formula  symmetry  system  functional  remark  magnetic moment [Bohr magnetons per atom]
NiAs-type chromium(II) selenide  -  -  BEEF-vdW  not the ground state  2.00
CoLuPO  P4/nmm  +1.5% biaxial strain in the (001) plane, other dimensions held  rMS-RPBEl  -  0.13
trirutile-type nickel tantalate  -  -  HSE06  -  0.22
TiFeNaS4  Cm  at 2.5 GPa  HISS  -  0.14